With r2SCAN, we obtain for tetragonal YTiAsO (P4/nmm) an Y–O nearest-neighbor distance of 2.26 Å and a Ti–As nearest-neighbor distance of 2.55 Å.
Calculations on triclinic MgMn$_{3}$TiO$_{8}$ (P1) with r2SCAN+U yield a Mn–O nearest-neighbor distance of 1.84 Å, a Ti–O nearest-neighbor distance of 1.84 Å and a Mg–O nearest-neighbor distance of 1.94 Å.
With r2SCAN, we obtain for orthorhombic CaAg$_{10}$Al$_{2}$ (Fmmm) an Ag–Al nearest-neighbor distance of 2.69 Å, a nearest-neighbour Ag–Ag distance of 2.70 Å and a Ca–Ag nearest-neighbor distance of 3.28 Å.
Calculations on triclinic C$_{13}$H$_{9}$ClN$_{2}$O$_{4}$ (P$\bar{1}$) with r2SCAN+rVV10 yield a H–N nearest-neighbor distance of 1.03 Å, a C–H nearest-neighbor distance of 1.08 Å, a C–O nearest-neighbor distance of 1.21 Å, a C–N nearest-neighbor distance of 1.34 Å, a nearest-neighbour C–C distance of 1.37 Å and a C–Cl nearest-neighbor distance of 1.74 Å.
With r2SCAN+U, we obtain for orthorhombic Ra$_{4}$CaCu$_{2}$O$_{6}$(CO$_{3}$) (Amm2) (remark: Its Cu is formally divalent, but has no moment here. Opposed spins weren't tried, and may lie lower and have a far wider gap, so this state and its values may be false) a C–O nearest-neighbor distance of 1.29 Å, a Cu–O nearest-neighbor distance of 1.82 Å, a Ca–O nearest-neighbor distance of 2.25 Å and a Ra–O nearest-neighbor distance of 2.83 Å.
With r2SCAN, we obtain for rhombohedral LiSc$_{2}$MgHg$_{4}$ (R$\bar{3}$m) a Li–Hg nearest-neighbor distance of 2.89 Å, a Sc–Hg nearest-neighbor distance of 2.92 Å and a Mg–Hg nearest-neighbor distance of 2.99 Å.
With r2SCAN, we obtain for monoclinic lutetium oxide hydroxide (P2$_{1}$/m) an O–H nearest-neighbor distance of 0.96 Å and a Lu–O nearest-neighbor distance of 2.22 Å.
Calculations on rhombohedral Ca$_{2}$AgOsO$_{6}$ (R3) with r2SCAN yield an Os–O nearest-neighbor distance of 1.86 Å, an Ag–O nearest-neighbor distance of 2.23 Å and a Ca–O nearest-neighbor distance of 2.26 Å.
With r2SCAN, we obtain for Y3Sn2Si2 (C2/m) a nearest-neighbour Si–Si distance of 2.41 Å, a Sn–Si nearest-neighbor distance of 2.65 Å and an Y–Si nearest-neighbor distance of 2.94 Å.
With r2SCAN+rVV10, we obtain for Th5Sb4As (R-3m) a Th–As nearest-neighbor distance of 3.01 Å and a Th–Sb nearest-neighbor distance of 3.16 Å.
Calculations on orthorhombic VRhIr$_{2}$ (Cmcm) with r2SCAN yield a V–Ir nearest-neighbor distance of 2.66 Å and a V–Rh nearest-neighbor distance of 2.66 Å.
With r2SCAN+rVV10, we obtain for triclinic C$_{14}$H$_{14}$N$_{2}$O$_{4}$Zn (P$\bar{1}$) a H–C nearest-neighbor distance of 1.08 Å, a C–O nearest-neighbor distance of 1.26 Å, a N–C nearest-neighbor distance of 1.34 Å, a nearest-neighbour C–C distance of 1.38 Å and a Zn–O nearest-neighbor distance of 2.02 Å.
With r2SCAN, we obtain for Ca4Ag2In (P63/mmc) a Ca–Ag nearest-neighbor distance of 2.96 Å and a Ca–In nearest-neighbor distance of 3.12 Å.
With r2SCAN, we obtain for orthorhombic Ba$_{6}$MgSi$_{2}$ (Immm) a nearest-neighbour Si–Si distance of 2.46 Å, a Ba–Si nearest-neighbor distance of 3.35 Å and a Ba–Mg nearest-neighbor distance of 3.69 Å.
With r2SCAN+U+rVV10, we obtain for Ca5Mn3Cl16 (Cm) a Mn–Cl nearest-neighbor distance of 2.53 Å and a Ca–Cl nearest-neighbor distance of 2.69 Å.
Calculations on DyPaN2Se (I4mm) with r2SCAN yield a Pa–N nearest-neighbor distance of 2.17 Å, a Dy–N nearest-neighbor distance of 2.29 Å and a Dy–Se nearest-neighbor distance of 3.34 Å.